compound, symmetry, system, theory, ionization potential [eV]
TiGeO4, Cmmm, "(010) surface, 13.0 Å film", PBE, 7.74